TASK predicts that substitutional nitrogen (N_O) near the interface in an amorphous Al2O3-on-InGaZn4O7 stack, both layers amorphous (d = 2.2 Å from interface 1 into a-InGaZn4O7, local coordination 4 × Zn) (remark: one site in one model; the same calculation in HSE06 missed its lab check) has a thermodynamic transition level ε(0/-1) relative to the valence band maximum of amorphous InGaZn4O7 of 1.10 eV. r²SCAN predicts that extra C atom at an interstitial site near the amorphous HfO2/amorphous InGaZn4O7 interface (1.7 Å into amorphous InGaZn4O7 from interface 2, bonded to 3 O at charge +4 and to 2 O + 1 Zn at charge +2) (remark: one site in one model; one charge is only metastable; not converged with the cell's size; the same calculation in HSE06 missed its lab check) has a thermodynamic transition level ε(+4/+2) relative to the valence band maximum of amorphous InGaZn4O7 of 2.49 eV.